MnFeF4 (C2/m) was studied in r2SCAN+U, where its crystallographic density Dx equals 4.13 g/cm³.